DFT results

rhombohedral AlCa2O6V [R-3, #148]
functional: r2SCAN
remark: without LO-TO splitting
highest Γ-point phonon frequency: 842 1/cm

tetragonal Lu2Pt [I4/mmm, #139]
functional: r2SCAN
magnetization M: 0.0 μ_B/atom